formula; symmetry; system; method; remark; result
CoAg4Sn; C2/m; -; LDA; -; net magnetization 0.23 μB per atom
TaPt5; C2/m; (001) in-plane biaxial strain of +3%; vdW-DF-C09; -; mean atomic volume 15.8 Å³/atom
NbFe2Ni; P4/mmm; external pressure of 2.5 GPa; r²SCAN; -; mean atomic volume 12.4 Å³/atom
PtNiGe2Si2; R-3m; -1.2% [0001] uniaxial strain; r²SCAN; without LO-TO splitting; maximum zone-center phonon frequency (no LO-TO splitting) 309 cm-1